Q: What does harmonic transition-state theory on optB88-vdW//rev-vdW-DF2 give for the reaction NbH2(Cp)* → NbH2* + (Cp)* on Si-terminated NbSi2(10-12) (remark: the same calculation in rev-vdW-DF2 missed its lab check on barriers; the surface itself rearranges; the path may rise further; only an estimate, as no saddle converged; further bonds break past the saddle)?
A: The log10 k_fwd (s⁻¹) at 200 °C is -21.5, the log10 k_fwd (s⁻¹) at 300 °C is -15.6, the log10 k_fwd (s⁻¹) at 400 °C is -11.4 and the log10(k_rev/s⁻¹) at 300 °C, per site at unit coverages is 0.3.

Task: estimate the TASK on r2SCAN geometries result for Si3Ge (P-4m2) with P on 0.694% of the Si sites (2.5×10²⁰ cm⁻³) (ordered alloy, periodic array of neutral dopants, site beside 4 Si, at the undoped r2SCAN lattice, site symmetry -42m, no spin-orbit coupling) (remark: the same calculation in HSE06 missed its lab check; another form is close in energy, and other methods may prefer it; the sampled k-points may miss some valleys).
Answer: optical effective mass of the undoped host with the same number of electrons added in a jellium background 0.446 m₀ and unscreened free-carrier plasma energy of the undoped crystal with as many electrons and a uniform neutralising background 0.881 eV

Task: estimate the LDA on r2SCAN+rVV10 geometries result for a short-circuited MoN(0001)/HfO2(111)/MoN(0001) capacitor with a polar Pca2_1 film and Mo-terminated electrodes (6-cation-layer monodomain film, abrupt interfaces, NiAs-type MoN electrodes strained to match, cubic fluorite as the polarization reference) (remark: not checked against measurements; the electrode is strained by up to 5.9%).
Answer: electric field across the film thickness (negative when opposing the polarisation) -0.7 MV/cm

Task: estimate the rev-vdW-DF2//r2SCAN+rVV10 result for the reaction HfCp(NMe2)3 → Hf(C5H5)(NMe2)2* + NMe2* (opening one of the surface's Si-N bonds; HfCp(NMe2)3 = (cyclopentadienyl)tris(dimethylamido)hafnium) on Si3N4 (amorphous, 4.3 F and 4.3 NH per nm² of surface) (A = 1.16 nm² per cell) (remark: not checked against measurements; its edge-sharing tetrahedra may be unusually reactive; one patch of a glass that a learned potential made; the slab has a lower form).
Answer: ΔE, separated reactants → adsorbed products -0.94 eV

Q: What does ωB97X-D3(BJ) give for the gas-phase reaction between RuO4 and HCHO yielding the addition product RuO2(HCOO)(OH)?
A: The Hirshfeld charge on Ru in the product is 0.90 e and the Hirshfeld charge on C in the product is 0.18 e.

Q: What does r2SCAN with half a core hole give for an O atom (of a hydroxyl; neighbours Ga at 2.02 Å (which has 5 O), Zn at 2.02 Å (5 O), Ga at 2.08 Å (5 O); H at 0.970 Å; 0.97 Å from the defect) at interstitial H (charge +1; as a hydroxyl; nearest metals Ga at 2.4 Å, Ga at 2.7 Å, Zn at 2.7 Å, Ga at 2.8 Å and Ga at 3.2 Å) in amorphous InGaZnO4 (remark: such values missed their lab check; a learned potential made the glass; includes a lasting rearrangement of the glass)?
A: The O K-edge absorption onset shift relative to the same atom without the defect is 1.89 eV and the O K-edge NEXAFS centroid shift referenced to the same atom without the defect is 1.21 eV.

Task: estimate the DD-PBE0 result for interstitial O in a non-crystalline In-Ga-Zn mixed oxide (In:Ga:Zn = 3:2:1 by moles of metal) (at a site where it rests at charge 0 as a peroxide ion, with O bonded to Ga at 1.91 Å, In at 2.16 Å, and O bonded to Zn at 1.98 Å, Ga at 2.01 Å) (remark: a learned potential made the glass; not checked against measurements, and a related check on crystals missed; a single hole may be bound too weakly; one site in one model).
Answer: (0/-) acceptor level below the conduction band 0.70 eV, (-/2-) double acceptor level below the conduction band 1.78 eV, acceptor ionization energy (0/-) 2.63 eV and (-/2-) double acceptor level above the valence band 1.54 eV

Task: estimate the GGA-PBEsol result for Cr on Ir's site next to a vacancy of Ir in fcc Ir in Fm-3m (in the lowest form on its migration path) (remark: a rival form or path lies close; this method missed its lab check).
Answer: lowest principal value of the force dipole tensor (positive when it dilates the crystal) -19.2 eV, median of the three elastic dipole tensor eigenvalues (positive when the crystal tends to expand) -19.2 eV and maximum eigenvalue of the elastic dipole tensor Pij (positive = expansive) -18.6 eV

Q: What does rev-vdW-DF2 give for the formation of CH3CCH* and an adsorbed hydrogen atom from CH3CHCH* on silicon-terminated C49-type TiSi2(021) (Miller indices for a < c < b) (remark: this method missed its lab check)?
A: The activation barrier relative to the adsorbed reactant is 0.96 eV.

Q: What does RPBE give for the S interstitial in Ag (elemental silver) in Fm-3m (remark: not checked against measurements)?
A: The formation energy relative to the most stable S site is 1.05 eV.

Task: estimate the r2SCAN+rVV10//rev-vdW-DF2 result for the reaction Ir(CH3C(O)CHC(CH2)O)(acac)* → Ir(acac)* + CH3C(O)CHC(CH2)O* on Si-terminated IrSi(011) (axes b < a < c) (acac: acetylacetonate) (remark: the same calculation in rev-vdW-DF2 missed its lab check; the barrier may be too low, as DFT didn't follow the whole path; the barrier may be far too high, as the path may not begin at the reactant's lowest pose).
Answer: activation barrier relative to the adsorbed reactant 1.24 eV

Q: What does HSE06 hybrid DFT give for In_Hf point defect close to the interface of amorphous HfO2 on amorphous InGaZn4O7 (within a-HfO2, 0.7 Å beyond interface 1, first shell of 5 O) (remark: one site in one model; a metastable level; this method missed its lab check)?
A: The thermodynamic transition level ε(0/-1) relative to the valence band maximum of amorphous HfO2 is 1.16 eV and the (0/-1) charge transition level below the CBM of amorphous HfO2 is 4.39 eV.

Task: estimate the HSE06+D3(BJ)//r2SCAN+rVV10 result for a 2-atom Ru cluster on bare InP(110) (lowest form found, including any reaction with the surface) (remark: the same calculation in r2SCAN+rVV10 missed its lab check; may include a change of the surface itself; an atom lies within the surface; it reacts with the surface, and a lower structure may well be missing).
Answer: Eb/n relative to isolated gas-phase atoms (positive = bound) 4.56 eV

Q: What does scalar-relativistic r2SCAN give for an isolated Rb⁰–Ba⁰ atom pair (in the lowest electronic state located)?
A: The energy of the next electron configuration found above the lowest at 3.25 Å separation is 0.29 eV, the energy of the next electron configuration found above the lowest at 3.5 Å separation is 0.24 eV, the energy of the next electron configuration found above the lowest at 3.75 Å separation is 0.09 eV and the energy of the next electron configuration found above the lowest at 4 Å separation is 0.07 eV.

Q: What does LAK on r2SCAN geometries give for an O atom (bonded to 1 In and 2 Ga; to 2 In and 2 Ga without the defect; 2.81 Å from the defect) at an O vacancy holding one H (charge +1; as H on metal; the missing O was bonded to 2 In and 1 Ga; nearest metals Ga at 1.7 Å, In at 2.1 Å, In at 2.8 Å, Ga at 3.1 Å and Ga at 3.2 Å) in a-InGaO (In:Ga = 1:1) (remark: such values missed their lab check; a learned potential made the glass)?
A: The C_Q(¹⁷O) is 4.60 MHz.

Task: estimate the harmonic transition-state theory on rev-vdW-DF2 result for Si3H8* dissociation into SiH3SiH2* and SiH3* on the Co/Si-terminated CoSi(100) surface (remark: this method missed its lab check on barriers; it probably has a faster way to split).
Answer: log10(k_rev/s⁻¹) at 300 °C, per site at unit coverages 6.9 and log10 γ at 300 °C, γ = reaction probability per gas-surface collision 0.0

Task: estimate the r2SCAN-D4/SMD//B3LYP-D4 with no outer waters result for the complexation equilibrium [Ru(H2O)6]²⁺ + C3H3N2⁻ ⇌ [Ru(C3H4N2)(OH)(H2O)4]⁺ + H2O in water (ligand, in any protonation state: imidazole) (remark: the same calculation in ωB97M-V/SMD missed its lab check; the method's mean absolute error on like measurements is 8.8 log units).
Answer: log10 of the stability constant at 25 °C 21.3

Q: What does scalar-relativistic MP2 give for an isolated Ne⁰–Br⁰ atom pair (zero of energy at infinitely separated atoms, lowest electronic state obtained) (remark: not checked against measurements)?
A: The two-body interaction energy at 1 Å separation is 56.19 eV, the two-body interaction energy at 1.1 Å separation is 36.40 eV, the two-body interaction energy at 1.2 Å separation is 24.51 eV, the two-body interaction energy at 1.3 Å separation is 17.04 eV, the two-body interaction energy at 1.4 Å separation is 12.04 eV and the two-body interaction energy at 1.5 Å separation is 8.523 eV.

Task: estimate the r2SCAN meta-GGA result for CoAl in Pm-3m.
Answer: Bader charge of Co (on the site beside 8 Al and 6 Co) -2.05 e and Bader charge of Al (on the site beside 8 Co and 6 Al) 2.05 e

Task: estimate the r2SCAN on HSE06 geometries result for a defect pair of an O-site vacancy and a Ge-site vacancy in rutile germanium oxide (charge -1, spin 1/2, about Cs symmetry, nucleus: Ge with 6 O at 1.87 to 1.95 Å, 3.36 Å from the atom with the most spin).
Answer: CQ(⁷³Ge) 16.2 MHz and integrated spin magnetization in the atom's Voronoi volume -0.001 electrons

Task: estimate the rev-vdW-DF2//r2SCAN+rVV10 result for the reaction Hf(NEtMe)4 → C12H31HfN4* + H* (by C-H scission; Hf(NEtMe)4 = tetrakis(ethylmethylamido)hafnium) at a full inhibitor layer of ethanol (bound by EtOH → C2H5O* + ½ H2; 6.7 per nm²), less one molecule per cell, on bare W(110) slab (A = 1.48 nm² per cell) (remark: not checked against measurements; the reference layer relaxed to a lower form).
Answer: apparent activation energy relative to the separated reactants 1.24 eV, ΔE‡ (from the adsorbed state) 1.96 eV, TS energy on the inhibited surface relative to that on the uninhibited surface, each at its best site 4.07 eV and ΔE, separated reactants → adsorbed products 0.39 eV

Task: estimate the rev-vdW-DF2 result for a cluster of 5 Cu atoms on the bare AlN(10-10) surface (lowest-energy structure found, unreacted with the surface) (remark: the same calculation in r2SCAN+rVV10 missed its lab check).
Answer: energy per atom to break the cluster up completely into isolated adatoms on the surface 0.72 eV, energy cost of splitting off one atom as an isolated adatom 1.07 eV, energy per atom above the bulk-metal reference 0.74 eV, Eb/n relative to isolated gas-phase atoms (positive = bound) 2.86 eV and binding energy relative to separate adsorbed clusters of 3 and 2 atoms (positive if bound) 0.84 eV

Q: What does r2SCAN+rVV10 give for MoO2Cl2 adsorbed on a full inhibitor layer of 1,3-diisopropylimidazol-2-ylidene (bound by IiPr + H* → C9H17N2*; 0.7 per nm²) on a-SiO2 (4.1 OH/nm²) (A = 1.45 nm² per cell) (remark: not checked against measurements; one patch of a glass that a learned potential made; the slab has a lower form)?
A: The non-dissociative adsorption energy (negative if bound) is -1.64 eV.

Q: What does r2SCAN meta-GGA give for a Ga atom (neighbours O at 1.81, 1.87 and 1.89 Å; H at 1.61 Å; nearest metal Ga at 3.16 Å; 1.61 Å from the defect) at an O vacancy holding one H (charge 0; as H on metal; the missing O was bonded to 3 Ga; nearest metals Ga at 1.8 Å, Ga at 1.9 Å, Ga at 2.1 Å, Ga at 3.1 Å and Ga at 3.3 Å) in amorphous Ga2O3 (remark: not checked against measurements; a learned potential made the glass; this method's Ga and In couplings were 30 to 70% too small in two measured radicals; the isotropic part lacks core polarization; this form is never the stable one in HSE06)?
A: The ⁶⁹Ga isotropic HFC constant is 813 MHz, the gallium-69 principal hyperfine value of least magnitude is 780 MHz, the ⁶⁹Ga HFC tensor principal value of intermediate magnitude is 780 MHz and the largest-magnitude principal component of the gallium-69 hyperfine interaction is 880 MHz.